Q: What does r2SCAN give for Ca2NiPd3As4 (space group P-4m2)?
A: The average partial charge on calcium by Bader partitioning is 1.45 e, the average partial charge on nickel by Bader partitioning is 0.01 e, the average partial charge on palladium by Bader partitioning is -0.48 e and the average partial charge on arsenic by Bader partitioning is -0.37 e.

Task: estimate the r2SCAN result for EuNiSi2 (space group Cmcm).
Answer: average partial charge on europium by Bader partitioning 1.34 e, average partial charge on nickel by Bader partitioning -0.80 e and average partial charge on silicon by Bader partitioning -0.27 e

Task: estimate the r2SCAN result for RuB4 (space group Pmmn).
Answer: average partial charge on ruthenium by Bader partitioning 0.09 e and average partial charge on boron by Bader partitioning -0.02 e

Task: estimate the r²SCAN+U result for Ba2V5O8(PO4)4 (space group Cm, No. 8).
Answer: average partial charge on barium by Bader partitioning 1.72 e, average partial charge on vanadium by Bader partitioning 2.30 e, average partial charge on phosphorus by Bader partitioning 3.89 e and average partial charge on oxygen by Bader partitioning -1.27 e

Task: estimate the r2SCAN result for La2CoGaSn (space group P4/mmm, No. 123).
Answer: average partial charge on lanthanum by Bader partitioning 1.27 e, average partial charge on cobalt by Bader partitioning -0.91 e, average partial charge on gallium by Bader partitioning -0.19 e and average partial charge on tin by Bader partitioning -1.43 e

Q: What does r²SCAN+rVV10 give for C18H22CuN4O8 (space group P-1, No. 2)?
A: The average partial charge on nitrogen by Bader partitioning is -1.25 e, the average partial charge on hydrogen by Bader partitioning is 0.16 e, the average partial charge on copper by Bader partitioning is 1.18 e, the average partial charge on carbon by Bader partitioning is 0.57 e and the average partial charge on oxygen by Bader partitioning is -1.25 e.

Task: estimate the r²SCAN+rVV10 result for Ba4As2Cl (space group R-3m, No. 166).
Answer: average partial charge on barium by Bader partitioning 1.16 e, average partial charge on arsenic by Bader partitioning -1.88 e and average partial charge on chlorine by Bader partitioning -0.88 e

Task: estimate the r²SCAN+U result for Ce2O2IBr (space group P4mm).
Answer: average partial charge on cerium by Bader partitioning 2.07 e, average partial charge on oxygen by Bader partitioning -1.34 e, average partial charge on iodine by Bader partitioning -0.70 e and average partial charge on bromine by Bader partitioning -0.76 e

Q: What does r²SCAN+rVV10 give for C13H13CuKN2O3S (space group P-1, No. 2)?
A: The average partial charge on sulfur by Bader partitioning is 0.21 e.

Q: What does r2SCAN give for B2 VFe?
A: The average partial charge on vanadium by Bader partitioning is 0.80 e and the average partial charge on iron by Bader partitioning is -0.80 e.

Task: estimate the r²SCAN+rVV10 result for La5Y3As8 (space group R-3m, No. 166).
Answer: average partial charge on lanthanum by Bader partitioning 1.66 e, average partial charge on yttrium by Bader partitioning 1.84 e and average partial charge on arsenic by Bader partitioning -1.73 e

Task: estimate the r²SCAN+rVV10 result for SrRhBi (space group P21/m).
Answer: average partial charge on strontium by Bader partitioning 1.38 e, average partial charge on rhodium by Bader partitioning -0.83 e and average partial charge on bismuth by Bader partitioning -0.55 e

Q: What does r²SCAN+rVV10 give for MgZn2Br6·6H2O (space group Immm, No. 71)?
A: The average partial charge on magnesium by Bader partitioning is 1.79 e, the average partial charge on zinc by Bader partitioning is 1.04 e, the average partial charge on oxygen by Bader partitioning is -1.27 e, the average partial charge on hydrogen by Bader partitioning is 0.61 e and the average partial charge on bromine by Bader partitioning is -0.59 e.

Task: estimate the r2SCAN result for NASICON-type CsZr2(PO4)3.
Answer: average partial charge on cesium by Bader partitioning 0.91 e, average partial charge on zirconium by Bader partitioning 2.82 e, average partial charge on phosphorus by Bader partitioning 3.91 e and average partial charge on oxygen by Bader partitioning -1.52 e

Q: What does r2SCAN give for Ho2Ni3Si5 (space group Ibam)?
A: The average partial charge on holmium by Bader partitioning is 1.59 e, the average partial charge on nickel by Bader partitioning is -0.84 e and the average partial charge on silicon by Bader partitioning is -0.13 e.

Task: estimate the r²SCAN+rVV10 result for La3CI5 (space group P-1, No. 2).
Answer: average partial charge on lanthanum by Bader partitioning 1.62 e, average partial charge on carbon by Bader partitioning -1.42 e and average partial charge on iodine by Bader partitioning -0.69 e